According to transition-state theory on rev-vdW-DF2//r²SCAN+rVV10, the reaction O-H* + MoO2Cl2 → O-MoO2Cl* + HCl at a full inhibitor layer of butanethiol (bound by BuSH + OH* → C4H9S* + H2O; 3.8 per nm²), less one molecule per cell, on hydroxyl-covered (-111) face of monoclinic-phase HfO2 with 2.3 singly coordinated and 2.3 bridging OH species per nm² (supercell area 1.31 nm², p_gas = 10 Pa) (remark: not checked against measurements; from a constrained structure, not a true saddle; with estimated vibrations) has an Arrhenius Ea of the reaction from the adsorbed state at 400 °C of 0.99 eV, a log10(k/s⁻¹) from the adsorbed state at 400 °C of 5.6 and a log10 γ (γ = reaction probability per collision) at 400 °C of -2.5. According to optB88-vdW//r²SCAN+rVV10, bis(ethylcyclopentadienyl)ruthenium adsorbed on a full inhibitor layer of diethyl disulfide (bound by Et2S2 → 2 C2H5S*; 2.8 per nm²), less one molecule per cell, on bare TiN(100) (1.78 nm² cell) (remark: not checked against measurements) has an adsorption energy for molecular (undissociated) adsorption, negative if favourable of -0.98 eV. At the transition-state theory on rev-vdW-DF2//r²SCAN+rVV10 level, the reaction RuO4 → RuO3* + O* at a full inhibitor layer of 3-hexyne (bound by hexyne → C6H9* + ½ H2; 3.2 per nm²) on bare Ru(0001) (1.57 nm² cell, gas at 10 Pa) (remark: not checked against measurements; from a constrained structure, not a true saddle; its electronic state is in doubt; the adsorbed precursor is ionized, so this holds only at about one per cell; the top may be a constrained point on the way into the layer; with estimated vibrations) shows an Arrhenius Ea of the reaction from the adsorbed state at 250 °C of 0.28 eV. At the rev-vdW-DF2//r²SCAN+rVV10 level, MoCl5 adsorbed on a full inhibitor layer of (dimethylamino)dimethyl(octyl)silane (bound by SiMe2(nOct)(NMe2) → SiC12H28N* + ½ H2; 2.6 per nm²) on clean (110) facet of Mo (cell footprint 1.54 nm²) (remark: not checked against measurements; the adsorbed precursor is ionized, so this holds only at about one per cell) shows an adsorption energy for molecular (undissociated) adsorption, negative if favourable of -2.00 eV. According to transition-state theory on rev-vdW-DF2//r²SCAN+rVV10, the reaction O-H* + Ru(tmm)(CO)3 → O-Ru(CO)3(tmm·H)* (Ru(tmm)(CO)3 = tricarbonyl(trimethylenemethane)ruthenium) at a full inhibitor layer of phenylphosphonic acid (bound by PhPO3H2 + OH* → PC6H6O3* + H2O; 3.4 per nm²), less one molecule per cell, on a-SiO2 with an OH site density of 4.1 sites/nm² (supercell area 1.45 nm², p_gas = 10 Pa) (remark: not checked against measurements; one patch of a glass that a learned potential made; the product can fall back, so it assumes a further step that takes 1 s; the slab has a lower form; with estimated vibrations) has a log10 of net reaction events per site per second at 150 °C, disregarding competing reactions of -19.7, a log10 of net reaction events per site per second at 250 °C, disregarding competing reactions of -18.7 and a log10 of net reaction events per site per second at 350 °C, disregarding competing reactions of -18.0. According to optB88-vdW//r²SCAN+rVV10, the reaction [C4H7O]* + Ru(tmm)(CO)3 → [C4H7O]Ru(tmm)(CO)2* + CO (Ru(tmm)(CO)3 = tricarbonyl(trimethylenemethane)ruthenium) at a full inhibitor layer of butanal (bound by butanal → C4H7O* + ½ H2; 5.4 per nm²) on clean (111) facet of Pt (cell footprint 1.67 nm²) (remark: not checked against measurements; from a constrained structure, not a true saddle; the reference layer relaxed to a lower form) has a ΔETS (vs. separated reactants) of 3.87 eV and an Ea from the adsorbed state of 4.40 eV. At the transition-state theory on optB88-vdW//r²SCAN+rVV10 level, the reaction Ru(EtCp)2 → C14H17Ru* + H* (by C-H scission; Ru(EtCp)2 = bis(ethylcyclopentadienyl)ruthenium) at a full inhibitor layer of (dimethylamino)dimethyl(octyl)silane (bound by SiMe2(nOct)(NMe2) → SiC12H28N* + ½ H2; 1.3 per nm²) on clean (111) facet of Cu (supercell area 1.48 nm², p_gas = 10 Pa) (remark: not checked against measurements; an unconfirmed saddle; the inhibitors move aside, over an unknown barrier; with estimated vibrations) shows an Arrhenius Ea of the reaction from the adsorbed state at 250 °C of 1.70 eV, a log10(k/s⁻¹) from the adsorbed state at 250 °C of -2.5, a log kb (base 10, backward reaction, s⁻¹) at 250 °C of 4.4 and a log10 γ (γ = reaction probability per collision) at 250 °C of -12.5. At the r²SCAN+rVV10 level, the reaction Ru(tmm)(CO)3 → Ru(tmm)(CO)2* + CO* (Ru(tmm)(CO)3 = tricarbonyl(trimethylenemethane)ruthenium) on clean NiAl(110) (cell footprint 0.92 nm²) shows a Bader partial charge on the reacting Ni atom in the transition-state structure of -1.16 e, a Bader partial charge on the reacting Ru atom in the transition-state structure of 0.38 e and a Bader partial charge on the reacting C atom in the transition-state structure of 0.75 e.